- Pd5PtGa2 (space group Pbam): r2SCAN meta-GGA V/N 14.7 Å³ per atom
- Tl3Nd2PmSe6 (space group C2/m): r2SCAN+rVV10 effective mass of holes along c* 0.19 m_0, hole effective mass along the b axis 0.38 m_0, m$_h$* (∥ a) 0.38 m_0
- TiTaMo (space group P3m1): r2SCAN meta-GGA magnitude of e²qQ/h at the Ta site 437 MHz, highest ν$_{NQR}$(Ta) 93.6 MHz, molybdenum electric field gradient (V$_{zz}$) -1.50 ×10²¹ V/m², electric field gradient asymmetry η at the molybdenum nucleus 0.00, magnitude of e²qQ/h at the Mo site 0.796 MHz, highest ν$_{NQR}$(Mo) 0.239 MHz
- Pd$_5$Ta (space group C2/m): r2SCAN meta-GGA stiffness matrix element C$_{46}$ -32.3 GPa
- ErPS (space group Pnma): r2SCAN meta-GGA bulk/shear modulus ratio 1.51, longitudinal sound velocity 5.08 km/s, shear wave velocity 3.01 km/s, average sound speed v$_{avg}$ 3.34 km/s, characteristic Debye temperature Θ 370 K, κ$_L$,min 0.86 W m-1 K-1
- C$_{30}$H$_{44}$S$_4$ (space group P$\bar{1}$): r2SCAN+rVV10 shifted to the HSE06 gap optical absorption edge at 1 μm⁻¹ (direct transitions only) 3.61 eV, calculated absorption onset relative to the band gap 0.07 eV, optical absorption edge at 10 μm⁻¹ (direct transitions only) 3.61 eV, coefficient of direct absorption for 589 nm light 0.00 per μm, ideal PCE at 0.5 μm absorber thickness (direct transitions only) 0.7 %
- PuS$_4$SrTl$_2$ (space group P2/m): r2SCAN+rVV10 energy above the convex hull 37 meV atom⁻¹, energy of cohesion 4.29 eV per atom, mass density 6.58 g/cm³, E$_{form}$ (SOC) -1.427 eV per atom
- Cu2ZrTeSeS (space group C2/m): r2SCAN meta-GGA ε$_1$ at 633 nm 12, imaginary part of the dielectric function at 633 nm 13
- CdHo$_2$S$_4$ spinel: HSE06 hybrid DFT (remark: 4f levels left out) calculated band-gap energy 2.05 eV
- I$_3$LiNa$_2$ (space group Immm): HSE06 hybrid DFT calculated band-gap energy 4.88 eV
- AcAg2BS4 (space group I222): r2SCAN meta-GGA ΔE$_f$ -1.02 eV per atom
- CaIrO$_6$Sr$_2$ (space group P2$_1$/c): r2SCAN meta-GGA stiffness matrix element C$_{44}$ 59.9 GPa, stiffness matrix element C$_{55}$ 52.0 GPa, stiffness matrix element C$_{66}$ 75.3 GPa, stiffness matrix element C$_{15}$ -3.0 GPa, stiffness matrix element C$_{25}$ 5.0 GPa, stiffness matrix element C$_{35}$ -6.8 GPa